* trivalent Si center back-bonded to two Si atoms and one O atom near the Si(001)/SiO2 interface, 1.3 angstroms inside the silicon from interface 1: HISS (remark: one site in one model; the same calculation in HSE06 failed its lab check) +1/0 CTL with respect to the VBM of Si 0.40 eV
* V_Si near the Si4O5N2/Si(001) interface, Δz = 5.0 Å into Si from interface 2, site with coordination 4 (all Si): HSE06 hybrid DFT (remark: one site in one model; one charge is only metastable; a nearby site is lower; a lower state of another sort isn't counted; this method missed its lab check) +2/0 CTL with respect to the VBM of Si -0.17 eV, (+2/0) charge transition level below the CBM of Si 1.29 eV, (+2/0) charge transition level above the a-Si4O5N2 VBM 2.03 eV, energy from the +2/0 transition level up to the amorphous Si4O5N2 CBM 3.97 eV, +1/0 CTL with respect to the VBM of Si -0.20 eV, (+1/0) charge transition level below the CBM of Si 1.33 eV